In3NSb2 [I-4m2, no. 119]
functional: HISS+SOC
theoretical band gap: 0.00 eV